crystal	space group	functional	result
ThCr2Si2-type Co2BaAs2	-	DFT-r2SCAN	ρ 6.81 g/cm³; E_compound − E_competing phases -16 meV atom⁻¹; cohesive energy of the solid 4.08 eV per atom; density of states at the Fermi level 0.59 per eV per atom
Sr2Bi2O7	Imma	r2SCAN+rVV10	ρ 7.10 g/cm³; E_compound − E_competing phases -58 meV atom⁻¹; cohesive energy of the solid 4.57 eV per atom